DFT results

r²SCAN+D3(BJ) run on Sb2SSeI2, free-standing 2D crystal, under an in-plane biaxial strain of +3% (remark: doubtful) finished: harmonic average of the effective mass of holes over crystal directions = 3.364 m0
PBE run on NbWReS6, sheet (remark: doubtful) finished: harmonic average of the effective mass of holes over crystal directions = 3.552 m0
PBEsol run on CsKSnF6 (space group P3m1) (remark: doubtful) finished: harmonic average of the effective mass of holes over crystal directions = 7.511 m0
PBEsol run on YScIn2Al2N6 (space group P3m1) finished: harmonic average of the effective mass of holes over crystal directions = 0.690 m0
PBEsol run on Ca2OCl2 (space group Cmmm) finished: harmonic average of the effective mass of holes over crystal directions = 1.342 m0
LAK run on Lu2ScAlO6 (space group P4/mmm) (remark: doubtful) finished: harmonic average of the effective mass of holes over crystal directions = 0.697 m0
PBE run on MgLaScO4 (space group I4mm) (remark: doubtful) finished: harmonic average of the effective mass of holes over crystal directions = 2.574 m0
WC run on zinc-blende SiGe (space group F-43m) finished: harmonic average of the effective mass of holes over crystal directions = 0.126 m0
LDA run on Hf3ZrO8 (space group Amm2) (remark: doubtful) finished: harmonic average of the effective mass of holes over crystal directions = 1.152 m0
PBEsol run on Cs2PdI2F4 (space group C2/m), +1% uniaxial strain along [010] finished: harmonic average of the effective mass of holes over crystal directions = 0.249 m0
PBEsol run on LaCu2AlO4 (space group C2/m) (remark: doubtful) finished: harmonic average of the effective mass of holes over crystal directions = 3.174 m0
r2SCAN run on Y2InGaO6 (space group P-6m2), under uniaxial strain of -1% in the [11-20] direction finished: harmonic average of the effective mass of holes over crystal directions = 1.254 m0, energy relative to the unstrained structure = 0.667 meV atom⁻¹, σ (uniaxial, tension positive) = -1.621 GPa
PBEsol run on Be3Zn3S4Se2 (space group Cm) finished: harmonic average of the effective mass of holes over crystal directions = 0.404 m0
PBEsol run on ScInSi2O7 (space group C2/m) (remark: doubtful) finished: harmonic average of the effective mass of holes over crystal directions = 2.774 m0
PBE run on TeMoO6 (space group P4/mbm) (remark: doubtful) finished: harmonic average of the effective mass of holes over crystal directions = 1.758 m0
PBE run on TaVO5 (space group P2_1/m) finished: harmonic average of the effective mass of holes over crystal directions = 2.363 m0
TASK run on Cd6S3Se2Te (space group P3m1) finished: harmonic average of the effective mass of holes over crystal directions = 0.411 m0
revPBE run on Hf3TiO8 (space group P-4m2), at the lattice parameters of Hf3ZrO8 finished: harmonic average of the effective mass of holes over crystal directions = 1.581 m0
PBEsol run on Y2Ni2BiSb (space group R3m) (remark: doubtful: the gap is so narrow that the bands may be inverted) finished: harmonic average of the effective mass of holes over crystal directions = 0.230 m0
PBE run on BaHgGeSe4 (space group Ama2), +5.4% shear deformation between [001] and [010] finished: harmonic average of the effective mass of holes over crystal directions = 0.820 m0, energy relative to the unstrained structure = 5.098 meV atom⁻¹, stress in shear = 0.958 GPa
LDA run on ScGaO3 (space group Cm), -2.4% (010) biaxial strain (remark: doubtful) finished: harmonic average of the effective mass of holes over crystal directions = 1.975 m0
PBEsol run on Ge2ZrHfO6 (space group Pmm2) (remark: doubtful) finished: harmonic average of the effective mass of holes over crystal directions = 0.712 m0
PBEsol run on Ba2YNbO6 (space group P4/mmm) (remark: doubtful) finished: harmonic average of the effective mass of holes over crystal directions = 0.698 m0
r2SCAN run on pre-perovskite lead(II) titanate (space group I4/m) finished: harmonic average of the effective mass of holes over crystal directions = 1.106 m0